DFT results

1. Y5InGa2 in I4/mcm, no. 140, neutral yttrium vacancy (4-fold site), periodic cell with 32 atoms: MGGAC density of states within about 0.4 eV of the Fermi level 0.635 states/eV per atom
2. La2CuAl6Si4 in R-3m, no. 166, (10-11) surface, 10.8-Å-thick slab: HSEsol work function 3.56 eV